r2SCAN meta-GGA predicts that an In atom (bonded to 6 O; 3.63 Å from the defect) at an O vacancy (charge 0; the missing O was bonded to 1 In and 2 Ga; nearest metals Ga at 1.2 Å, In at 2.2 Å, Ga at 2.6 Å, Ga at 2.8 Å and Ga at 3.5 Å) in In-Ga-O in the amorphous phase (In:Ga at. ratio 1:2) (remark: such values missed their lab check, which had only other elements; a learned potential made the glass; the sign means little, as η is near 1) has a quadrupole coupling C_Q of ¹¹⁵In of 194 MHz and a field-gradient asymmetry η of 0.92.

LAK on r²SCAN geometries predicts that an In atom (bonded to 6 O at 2.11 to 2.28 Å) (the higher in coupling of 2 such) in amorphous mixed oxide of indium, gallium and zinc in the atomic proportions 3:2:1 (sample 5, generated by quenching, no defect introduced) (remark: such values missed their lab check, which had only other elements; a learned potential made the glass) has a quadrupole coupling C_Q of ¹¹⁵In of 172 MHz.

HSE06 on r²SCAN geometries gives an In atom (bonded to 6 O; 2.50 Å from the defect) at interstitial H (charge +1; as a hydroxyl; nearest metals In at 2.4 Å, In at 2.4 Å, In at 2.5 Å, In at 2.7 Å and In at 3.5 Å) in In2O3 with an amorphous structure (remark: such values missed their lab check, which had only other elements; a learned potential made the glass; the structure isn't a minimum in HSE06) a quadrupole coupling C_Q of ¹¹⁵In of 96 MHz.

r²SCAN with semicore states gives an In atom (bonded to 6 O at 2.08 to 2.47 Å) in amorphous In-Ga oxide (In:Ga = 2:1) (defect-free, quenched sample 4) (remark: such values missed their lab check, which had only other elements; a learned potential made the glass; the sign means little, as η is near 1) a quadrupole coupling C_Q of ¹¹⁵In of 303 MHz.

HSE06 on r²SCAN geometries gives an In atom (bonded to 5 O; 2.74 Å from the defect) at an O vacancy (charge 0; the missing O was bonded to 2 In and 1 Ga; nearest metals In at 1.5 Å, Ga at 1.7 Å, Zn at 2.5 Å, In at 2.7 Å and Ga at 3.0 Å) in amorphous InGaZnO4 of low density (4.75 g/cm³) (remark: such values missed their lab check, which had only other elements; a learned potential made the glass; includes a lasting rearrangement of the glass) a quadrupole coupling C_Q of ¹¹⁵In of 408 MHz.

LAK on r²SCAN geometries predicts that an In atom (bonded to 6 O; 3.60 Å from the defect) at interstitial H (charge -1; as H on metal; nearest metals Zn at 1.6 Å, In at 2.0 Å, In at 2.7 Å, Ga at 3.1 Å and In at 3.4 Å) in amorphous mixed oxide of indium, gallium and zinc in the atomic proportions 3:1:1 (remark: such values missed their lab check, which had only other elements; a learned potential made the glass; usually not the lowest form at this charge) has a quadrupole coupling C_Q of ¹¹⁵In of 128 MHz.

LAK on r²SCAN geometries predicts that an In atom (bonded to 5 O at 2.08 to 2.18 Å) in In-Zn-O in the amorphous phase (In:Zn at. ratio 5:1) (sample 6, generated by quenching, no defect introduced) (remark: such values missed their lab check, which had only other elements; a learned potential made the glass) has a quadrupole coupling C_Q of ¹¹⁵In of 208 MHz.

LAK on r²SCAN geometries gives an In atom (bonded to 5 O; to 6 O without the defect; 3.77 Å from the defect) at an O vacancy holding one H (charge +1; as H on metal; the missing O was bonded to 4 In; nearest metals In at 1.9 Å, In at 2.3 Å, In at 2.6 Å, In at 2.8 Å and In at 3.3 Å) in In-Ga-O in the amorphous phase (In:Ga at. ratio 3:1) (remark: such values missed their lab check, which had only other elements; a learned potential made the glass) a quadrupole coupling C_Q of ¹¹⁵In of -181 MHz.

HSE06 on r²SCAN geometries predicts that an In atom (bonded to 5 O; to 6 O without the defect; 3.81 Å from the defect) at an O vacancy holding one H (charge +1; as H on metal; the missing O was bonded to 2 In and 2 Zn; nearest metals Zn at 1.8 Å, Zn at 2.0 Å, In at 2.1 Å, In at 3.0 Å and In at 3.7 Å) in In-Zn-O in the amorphous phase (In:Zn at. ratio 2:1) (remark: such values missed their lab check, which had only other elements; a learned potential made the glass; includes a lasting rearrangement of the glass) has a quadrupole coupling C_Q of ¹¹⁵In of -211 MHz.

LAK on r²SCAN geometries predicts that an In atom (with a share of the trapped electrons; neighbours O at 2.17, 2.19, 2.29 and 2.32 Å; nearest metal Zn at 2.57 Å; 4.3 Å from the defect) at interstitial H (charge -1; as a hydroxyl; nearest metals Zn at 2.3 Å, Ga at 2.3 Å, In at 2.5 Å, Ga at 2.8 Å and Ga at 3.0 Å) in amorphous mixed oxide of indium, gallium and zinc in the atomic proportions 1:4:1 (remark: such values missed their lab check, which had only other elements; a learned potential made the glass; metals trap two of the electrons, and in HSE06 such forms are almost never as stable as charge +1) has a quadrupole coupling C_Q of ¹¹⁵In of 393 MHz and a field-gradient asymmetry η of 0.36.

LAK on r²SCAN geometries predicts that an In atom (bonded to 6 O; 3.86 Å from the defect) at interstitial H (charge +1; as a hydroxyl; nearest metals Zn at 2.5 Å, In at 2.8 Å, In at 2.9 Å, In at 2.9 Å and In at 3.0 Å) in amorphous In-Ga-Zn oxide (In:Ga:Zn = 10:1:1) (remark: such values missed their lab check, which had only other elements; a learned potential made the glass) has a quadrupole coupling C_Q of ¹¹⁵In of -258 MHz.

HSE06 on r²SCAN geometries predicts that an In atom (bonded to 5 O; to 6 O without the defect; 2.11 Å from the defect) at an O vacancy (charge 0; the missing O was bonded to 2 In, 1 Ga and 1 Zn; nearest metals Zn at 1.7 Å, In at 2.1 Å, In at 2.1 Å, Ga at 2.5 Å and In at 3.3 Å) in amorphous mixed oxide of indium, gallium and zinc in the atomic proportions 1:2:1 (remark: such values missed their lab check, which had only other elements; a learned potential made the glass) has a quadrupole coupling C_Q of ¹¹⁵In of 212 MHz.

LAK on r²SCAN geometries predicts that an In atom (bonded to 5 O at 2.10 to 2.18 Å) in amorphous In-Ga-Zn oxide (In:Ga:Zn = 2:1:3) (defect-free, quenched sample 3) (remark: such values missed their lab check, which had only other elements; a learned potential made the glass) has a quadrupole coupling C_Q of ¹¹⁵In of 204 MHz.

HSE06 on r²SCAN geometries gives an In atom (bonded to 6 O; 3.81 Å from the defect) at an O vacancy with one H 4.6 Å away (charge -1; as H on metal; the missing O was bonded to 3 In and 1 Zn; the metals nearest to the vacant site are In at 1.7 Å, In at 2.3 Å, In at 2.5 Å, In at 2.5 Å and Zn at 3.5 Å) in In-Zn-O in the amorphous phase (In:Zn at. ratio 1:1) (remark: such values missed their lab check, which had only other elements; a learned potential made the glass; it may ionize in a larger cell; metals trap two of the electrons, and in HSE06 such forms are almost never as stable as charge +1) a quadrupole coupling C_Q of ¹¹⁵In of 240 MHz.

r2SCAN meta-GGA gives an In atom (bonded to 5 O and 1 H; to 6 O without the defect; 2.10 Å from the defect) at an O vacancy holding two H (charge +2; as one H on metal and a hydroxyl; the missing O was bonded to 1 In and 3 Zn; nearest metals Zn at 1.9 Å, Zn at 2.0 Å, In at 2.2 Å, Zn at 2.2 Å and Zn at 2.8 Å) in In-Zn-O in the amorphous phase (In:Zn at. ratio 1:2) (remark: such values missed their lab check, which had only other elements; a learned potential made the glass) a quadrupole coupling C_Q of ¹¹⁵In of 130 MHz and a field-gradient asymmetry η of 0.65.

r²SCAN with semicore states predicts that an In atom (bonded to 5 O at 2.06 to 2.28 Å) in amorphous In-Ga-Zn oxide (In:Ga:Zn = 4:1:1) (defect-free, quenched sample 7) (remark: such values missed their lab check, which had only other elements; a learned potential made the glass) has a quadrupole coupling C_Q of ¹¹⁵In of -81 MHz.